crystal, system, functional, remark, harm. freq. [cm⁻¹]
alpha-cristobalite SiO2 (101) surface carrying 4.9 × 10¹⁴ single silanols/cm², "loss peak (mostly the symmetric C-H stretch of CH3 bonded to O) in the infrared difference spectrum (after less before, reacting groups only, field normal to the surface, 20 cm-1 line width) of the step O-Hf(OMe)3* + H2S → O-Hf(OMe)2(SH)* + MeOH (earlier: Hf(OMe)4 monomer binds at O-H and loses OMe as MeOH), 1.6 nm² surface cell", r²SCAN+rVV10, such values missed their lab check in r2SCAN+rVV10; the product may have lower forms, 2988